compound	theory	−ΔE_ads(CH3CN) [kJ/mol]	density [g/cc]	pore-limiting diameter (PLD) [angstrom]
framework Zr in ferrierite-type SiO₂ (0 Ge)	r²SCAN-D4	115	1.86	4.1